Simulation summary

ZrTaC2 (Pmmn) by optB88-vdW (remark: doubtful: it includes the strain energy of another functional's geometry) → energy of formation -0.94 eV per atom
Sc4Te4Se (C2/m) by LDA (remark: doubtful: it includes the strain energy of another functional's geometry) → energy of formation -1.41 eV per atom
ordered Mg0.5Cd0.5S (Pna21) by WC (remark: doubtful: it includes the strain energy of another functional's geometry) → energy of formation -1.04 eV per atom
Zr2Nb2Ta4SiGe3 (I4mm) by r2SCAN → energy of formation -0.56 eV per atom
La6IrSn2 (P-62m) by HSE06 (remark: doubtful: it includes the strain energy of another functional's geometry) → energy of formation -0.69 eV per atom
CuGaSTe (Cc) by MACE-MPA-0 (machine-learned potential) → energy of formation -0.41 eV per atom
La3Pt4Ge2 (C2/m) by vdW-DF2 (remark: doubtful: it includes the strain energy of another functional's geometry) → energy of formation -1.01 eV per atom
SnGe5 (P21/m) by vdW-DF2 (remark: doubtful: it includes the strain energy of another functional's geometry) → energy of formation 0.11 eV per atom
γ-Ba4Ta2O9 (P63/m) by r2SCAN+D3(BJ)-ATM → energy of formation -3.26 eV per atom
SrAl2Te4 (P4/nbm) by LDA (remark: doubtful: it includes the strain energy of another functional's geometry) → energy of formation -0.85 eV per atom
Mg4Pt2Ag5Pd (Cm) by PBEsol → energy of formation -0.35 eV per atom
Pt4S3Se5 (Pm), sheet, 1 layer by PET-OMat-S (machine-learned potential) (remark: doubtful: it includes the strain energy of another functional's geometry) → energy of formation -0.37 eV per atom